| Formula | Space group | System | Theory | Remark | Ionization energy [eV] |
|---|---|---|---|---|---|
| CBiO3 | R-3m, rhombohedral | two-dimensional (2D) nanosheet, 1L | rev-vdW-DF2 | - | 5.6 |
| GeSbSe | C2/m, monoclinic | two-dimensional (2D) nanosheet, 1L | PBEsol+D3(BJ) | - | 4.6 |
| (100)-oriented NiBa2B2O6 surface | C2/m, monoclinic | slab thickness = 12.3 Å | rMS-RPBEl | - | 3.4 |
| InAl2B2As5 | R3m | (11-20) surface, 3.8 Å film | r2SCAN+D3(BJ) | - | 5.7 |
| (001)-oriented CoCaF4 surface | I4_1/a, tetragonal | slab thickness = 5.5 Å | HSEsol | - | 7.4 |
| InSiS3 | C2/m, monoclinic | two-dimensional (2D) nanosheet, 1L | mTASK | - | 6.4 |
| (001)-oriented ScSeS surface | C2/m, monoclinic | slab thickness = 20.2 Å | r2SCAN | - | 5.3 |
| ZnSi2O5 | Cmcm | (001) surface, 9.7 Å film | HSE06 | - | 8.6 |
| CsZnI3 | C2/m | (110) surface, 8.2 Å film | WC | - | 6.0 |
| Mo4Se7S | R3m, rhombohedral | two-dimensional (2D) nanosheet, 1L | HSEsol | doubtful | 5.7 |
| Cd2HgTe3 | Pmn21 | (100) surface, 6.9 Å film | r2SCAN+rVV10 | - | 5.3 |
| Y2AuP2O | C2/m | (110) surface, 7.7 Å film | HSE06 | - | 3.7 |
| (11-20)-oriented TiLi2N2 surface | P-3m1, trigonal | slab thickness = 7.6 Å | LDA | - | 4.0 |
| GaRhSe3 | - | two-dimensional (2D) nanosheet | r2SCAN+D3(BJ) | - | 5.8 |
| Mg2HgZn2Te5 | Imm2 | (100) surface, 4.4 Å film | HSE06 | - | 6.0 |
| (10-10)-oriented ThCs2I6 surface | P-3m1, trigonal | slab thickness = 14.5 Å | r2SCAN | - | 5.9 |
| (110)-oriented ZrHfO4 surface | I4_1/amd, tetragonal | slab thickness = 5.3 Å | HSE06 | - | 5.1 |
| MgAuBiTe3 | P21/m | (010) surface, 8.8 Å film | HSE06 | - | 5.6 |
| PtSn2S6 | C2/m, monoclinic | two-dimensional (2D) nanosheet, 2-layer stack | r2SCAN+rVV10 | - | 6.6 |
| (001)-oriented BeP2 surface | P2_1/c, monoclinic | slab thickness = 10.3 Å | HLE17 | - | 6.3 |
| (010)-oriented Ti2Te3 surface | C2/m, monoclinic | slab thickness = 3.7 Å | r2SCAN+SOC | - | 5.0 |
| (100)-oriented AmOCl surface | P4/nmm, tetragonal | slab thickness = 3.9 Å | r2SCAN | - | 4.7 |
| (010)-oriented CdSr2TeO6 surface | C2/m, monoclinic | slab thickness = 11.5 Å | r2SCAN+D4 | - | 6.3 |
| matlockite-type BaFI | P4/nmm | (100) surface, 6.9 Å film | r2SCAN | - | 5.0 |